Calculated properties

A C atom (in a molecule with no bond to the surface; bonded to 4 C) of intact adsorbed dicobalt hexacarbonyl tert-butylacetylene on α-cristobalite SiO₂(101) with 4.9 Q³ silanols/nm² (at a coverage of 0.61/nm²) was studied in r2SCAN ΔSCF on r2SCAN+rVV10 geometries (remark: not checked against measurements), where its core-level C 1s binding-energy shift (relative to C bonded to 4 C in gaseous CCTBA) equals -0.46 eV, its initial-state part of the C 1s shift (relative to C bonded to 4 C in gaseous CCTBA) equals 0.03 eV and its final-state (screening) part of the C 1s shift (relative to C bonded to 4 C in gaseous CCTBA) equals -0.49 eV.